{"formula": "perovskite YGaO3", "sg": "Pnma", "xc": "r2SCAN", "electrons per atom (filled shells, O 2p)": 5.0, "band centre from the valence band top (filled shells, O 2p) [eV]": -1.69}
{"formula": "CsB7O10(OH)2", "sg": "C2/c", "xc": "r2SCAN", "electrons per atom (filled shells, O 2p)": 4.9, "band centre from the valence band top (filled shells, O 2p) [eV]": -2.83}
{"formula": "Mg6VO8", "sg": "Fm-3m", "xc": "r2SCAN+U", "electrons per atom (filled shells, V 3d)": 2.9, "band centre from the valence band top (filled shells, V 3d) [eV]": -3.89, "electrons per atom (filled shells, O 2p)": 5.4, "band centre from the valence band top (filled shells, O 2p) [eV]": -3.75}
{"formula": "K2In2B2P4O16(OH)2", "sg": "P-1", "xc": "r2SCAN", "electrons per atom (filled shells, O 2p)": 5.0, "band centre from the valence band top (filled shells, O 2p) [eV]": -2.73}
{"formula": "AlTe", "sg": "C2/m", "xc": "r2SCAN+rVV10", "electrons per atom (filled shells, Al 3p)": 1.8, "electrons per atom (filled shells, Te 5s)": 1.7, "band centre from the valence band top (filled shells, Te 5s) [eV]": -11.44, "electrons per atom (filled shells, Te 5p)": 4.4, "band centre from the valence band top (filled shells, Te 5p) [eV]": -3.05}
{"formula": "EuAu2Ge2", "sg": "I4/mmm", "xc": "r2SCAN", "electrons per atom (filled shells, Ge 4s)": 1.4, "band centre from the Fermi level (filled shells, Ge 4s) [eV]": -9.00, "electrons per atom (filled shells, Ge 4p)": 3.0, "band centre from the Fermi level (filled shells, Ge 4p) [eV]": -3.62}
{"formula": "Sr6Bi2P", "sg": "P2_1/c", "xc": "r2SCAN+rVV10", "electrons per atom (filled shells, Bi 6s)": 1.9, "band centre from the valence band top (filled shells, Bi 6s) [eV]": -10.71, "electrons per atom (filled shells, Bi 6p)": 4.9, "band centre from the valence band top (filled shells, Bi 6p) [eV]": -2.17, "electrons per atom (filled shells, P 3p)": 5.0, "band centre from the valence band top (filled shells, P 3p) [eV]": -2.30}
{"formula": "Fe3NiPt4", "sg": "Pmma", "xc": "r2SCAN", "electrons per atom (filled shells, Fe 3d)": 6.5, "band centre from the Fermi level (filled shells, Fe 3d) [eV]": -3.44, "electrons per atom (filled shells, Ni 3d)": 8.8, "band centre from the Fermi level (filled shells, Ni 3d) [eV]": -2.06, "electrons per atom (filled shells, Pt 5d)": 9.0, "band centre from the Fermi level (filled shells, Pt 5d) [eV]": -3.73}
{"formula": "Cs2SnP4O13", "sg": "P-1", "xc": "r2SCAN", "electrons per atom (filled shells, Cs 5p)": 6.0, "band centre from the valence band top (filled shells, Cs 5p) [eV]": -5.27, "electrons per atom (filled shells, Sn 5s)": 0.6, "band centre from the valence band top (filled shells, Sn 5s) [eV]": -8.26, "electrons per atom (filled shells, Sn 5p)": 0.9, "band centre from the valence band top (filled shells, Sn 5p) [eV]": -5.78}
{"formula": "TlAgF4", "sg": "Cmmm", "xc": "r2SCAN", "electrons per atom (filled shells, F 2p)": 5.6, "band centre from the valence band top (filled shells, F 2p) [eV]": -4.06}
{"formula": "Sc12FeIn3", "sg": "Cmmm", "xc": "r2SCAN", "electrons per atom (filled shells, In 5p)": 2.9, "band centre from the Fermi level (filled shells, In 5p) [eV]": -1.91}
{"formula": "NiRh3Ga4", "sg": "Fmmm", "xc": "r2SCAN", "electrons per atom (filled shells, Ni 3d)": 8.9, "band centre from the Fermi level (filled shells, Ni 3d) [eV]": -2.19, "electrons per atom (filled shells, Rh 4d)": 8.4, "band centre from the Fermi level (filled shells, Rh 4d) [eV]": -3.11, "electrons per atom (filled shells, Ga 4s)": 1.0, "band centre from the Fermi level (filled shells, Ga 4s) [eV]": -8.14}
{"formula": "Ca6IrAg5", "sg": "Cmmm", "xc": "r2SCAN", "electrons per atom (filled shells, Ir 5d)": 8.8, "band centre from the Fermi level (filled shells, Ir 5d) [eV]": -1.79, "electrons per atom (filled shells, Ag 4d)": 9.9, "band centre from the Fermi level (filled shells, Ag 4d) [eV]": -5.13}
{"formula": "ScZnIn", "sg": "P6_3mc", "xc": "r2SCAN", "electrons per atom (filled shells, Sc 3d)": 2.0, "band centre from the Fermi level (filled shells, Sc 3d) [eV]": -1.68, "electrons per atom (filled shells, Zn 3d)": 9.9, "band centre from the Fermi level (filled shells, Zn 3d) [eV]": -7.57, "electrons per atom (filled shells, In 5s)": 1.4, "band centre from the Fermi level (filled shells, In 5s) [eV]": -6.19}
{"formula": "C26H16CuN4O4", "sg": "P-1", "xc": "r2SCAN+rVV10", "electrons per atom (filled shells, C 2p)": 2.6, "band centre from the valence band top (filled shells, C 2p) [eV]": -5.16, "electrons per atom (filled shells, O 2p)": 4.7, "band centre from the valence band top (filled shells, O 2p) [eV]": -3.42}
{"formula": "Cs2RbBiCl6", "sg": "P21/c", "xc": "r2SCAN+rVV10", "electrons per atom (filled shells, Bi 6p)": 1.8, "electrons per atom (filled shells, Cl 3p)": 5.6, "band centre from the valence band top (filled shells, Cl 3p) [eV]": -1.36}
{"formula": "Tl2MnBr4", "sg": "P2_1/m", "xc": "r2SCAN+U+rVV10", "electrons per atom (filled shells, Tl 6s)": 2.0, "band centre from the valence band top (filled shells, Tl 6s) [eV]": -3.47, "electrons per atom (filled shells, Tl 6p)": 0.8, "electrons per atom (filled shells, Mn 3d)": 5.2, "band centre from the valence band top (filled shells, Mn 3d) [eV]": -2.94, "electrons per atom (filled shells, Br 4p)": 5.5}
{"formula": "CoInTeO6", "sg": "P312", "xc": "r2SCAN+U", "electrons per atom (filled shells, Te 5s)": 0.7, "band centre from the valence band top (filled shells, Te 5s) [eV]": -9.72, "electrons per atom (filled shells, Te 5p)": 1.2, "band centre from the valence band top (filled shells, Te 5p) [eV]": -5.77, "electrons per atom (filled shells, O 2p)": 5.0, "band centre from the valence band top (filled shells, O 2p) [eV]": -3.05}
{"formula": "FrOsF6", "sg": "R-3m", "xc": "r2SCAN", "electrons per atom (filled shells, Os 5d)": 5.0, "band centre from the valence band top (filled shells, Os 5d) [eV]": -4.25, "electrons per atom (filled shells, F 2p)": 5.5, "band centre from the valence band top (filled shells, F 2p) [eV]": -3.84}
{"formula": "LaFe4B", "sg": "P6/mmm", "xc": "r2SCAN", "electrons per atom (filled shells, B 2p)": 2.8, "band centre from the Fermi level (filled shells, B 2p) [eV]": -3.62}
{"formula": "Sr2InRh3O8", "sg": "R3m", "xc": "r2SCAN", "electrons per atom (filled shells, O 2p)": 5.0, "band centre from the valence band top (filled shells, O 2p) [eV]": -4.20}
{"formula": "Sr(OH)F", "sg": "Pmn21", "xc": "r2SCAN", "electrons per atom (filled shells, O 2p)": 5.2, "band centre from the valence band top (filled shells, O 2p) [eV]": -0.99, "electrons per atom (filled shells, H 1s)": 0.3, "band centre from the valence band top (filled shells, H 1s) [eV]": -4.05, "electrons per atom (filled shells, F 2p)": 5.8, "band centre from the valence band top (filled shells, F 2p) [eV]": -2.39}
{"formula": "RbSnPSe4", "sg": "P2_1/m", "xc": "r2SCAN+rVV10", "electrons per atom (filled shells, Rb 4p)": 6.0, "band centre from the valence band top (filled shells, Rb 4p) [eV]": -10.89, "electrons per atom (filled shells, Sn 5s)": 1.9, "band centre from the valence band top (filled shells, Sn 5s) [eV]": -5.22, "electrons per atom (filled shells, Sn 5p)": 1.6, "electrons per atom (filled shells, P 3p)": 2.9}
{"formula": "beta-BaAlF5", "xc": "r2SCAN", "electrons per atom (filled shells, Ba 5p)": 5.9, "band centre from the valence band top (filled shells, Ba 5p) [eV]": -8.43, "electrons per atom (filled shells, Al 3p)": 0.5, "band centre from the valence band top (filled shells, Al 3p) [eV]": -3.24, "electrons per atom (filled shells, F 2p)": 5.7, "band centre from the valence band top (filled shells, F 2p) [eV]": -1.66}